Ta$_2$NiAs(012) slab in P2$_1$/m, No. 11, spin polarisation off by r²SCAN => work function 4.3 eV
Sc$_2$CdGe$_2$(210) slab in P4/mbm, No. 127 by r²SCAN => work function 4.3 eV
W$_{11}$Al$_4$(-113) slab in P-1, No. 2 by r²SCAN => work function 5.0 eV
Ti5Rh6Al in Immm, (100) surface by DFT-LDA => work function 4.6 eV
LaZrPd$_6$(112) slab in P4/mmm, No. 123 by r²SCAN => work function 4.0 eV
MnIr$_2$(010) slab in Cmcm, No. 63 by r²SCAN => work function 5.0 eV
L11 NiCu(02-21) slab by r²SCAN => work function 4.7 eV
Zr$_4$CuAl(102) slab in P4/mmm, No. 123 by r²SCAN => work function 4.0 eV
V$_6$Si$_5$(101) slab in Ibam, No. 72 by r²SCAN => work function 4.3 eV
Zr$_2$Ge(111) slab in I4/mcm, No. 140 by r²SCAN => work function 3.7 eV
Sc$_3$Pd$_2$In$_3$(10-10) slab in P-62m, No. 189 by r²SCAN => work function 4.0 eV
Hf2InC MAX phase in P63/mmc, (10-10) surface by r²SCAN => work function 3.9 eV
Lu$_2$Mn$_2$Si$_2$C(001) slab in C2/m, No. 12 by r²SCAN => work function 4.1 eV
Ti$_6$PtSb(210) slab in Pm-3, No. 200 by r²SCAN => work function 3.9 eV
Nb$_5$InC$_2$(103) slab in Immm, No. 71 by r²SCAN => work function 4.6 eV
ScZn$_2$Ge(111) slab in P4/mmm, No. 123 by r2SCAN+rVV10 => work function 4.2 eV
BaIrAs(210) slab in P2$_1$3, No. 198 by r2SCAN+rVV10 => work function 3.3 eV
Li$_4$Ag$_4$In(10-10) slab in P-3m1, No. 164 by r²SCAN => work function 3.2 eV
Pd$_{12}$Cu$_6$Sb(0001) slab in R-3, No. 148 by r²SCAN => work function 5.0 eV
Y$_2$Al$_3$Si(01-15) slab in R-3m, No. 166 by r²SCAN => work function 3.5 eV
FeRh2Cd in P4/mmm, (102) surface by r²SCAN => work function 4.6 eV
ZrTi$_2$(11-22) slab in P6/mmm, No. 191 by r²SCAN => work function 3.7 eV
La$_3$Pd$_4$Sb$_4$(107) slab in Immm, No. 71 by r²SCAN => work function 3.8 eV
cubic Laves phase YFe$_2$(331) slab by r2SCAN+rVV10 => work function 3.2 eV
W$_3$Si$_4$(112) slab in I4/mmm, No. 139 by r2SCAN+rVV10 => work function 4.3 eV
YCoNi(013) slab in Imma, No. 74 by r²SCAN => work function 3.5 eV
BaAg$_4$Ga$_2$(130) slab in Cmmm, No. 65 by r²SCAN => work function 3.5 eV
Hf$_3$Si(111) slab in P4$_2$/n, No. 86 by r²SCAN => work function 4.0 eV
Zr$_4$CoPd(110) slab in P4/mcc, No. 124, spin polarisation off by r²SCAN => work function 3.2 eV
AgAuZn$_2$(221) slab in Fm-3m, No. 225 by r²SCAN => work function 4.3 eV
Ir$_2$NiSi(112) slab in I4/mcm, No. 140 by r²SCAN => work function 5.0 eV
orthorhombic PdSi(011) slab by r²SCAN => work function 4.8 eV